According to rev-vdW-DF2, NH3* → NH2* + H* on Ir(111) precovered with 1.9 CH2CHCH2/nm² (1.03 nm² cell) has a stretched N-H bond length in the TS geometry (bond breaking) of 1.64 Å, an imaginary frequency of the transition state (magnitude, rigid slab) of 793 cm-1, a q_Bader(ads) at the TS of -0.14 e and a zero-point vibrational energy correction to the forward reaction barrier of -0.23 eV.